## Tutton salt K₂Ni(SeO₄)₂·6H₂O
hybrid DFT (HSE06) results
calculated band gap: 5.52 eV

## SrCa₈Rh₂ (C2/m, No. 12)
DFT (r2SCAN) results
unscreened Drude plasma energy: 2.65 eV
lowest unscreened intraband plasma energy over electric-field directions: 2.29 eV
energy of the lowest-lying plasmon: 9.03 eV
plasmonic quality factor −ε1/ε2 at 633 nm: 0.77
solar absorptivity of the opaque material: 37 %
luminous transmittance of a 10 nm thick film: 51 %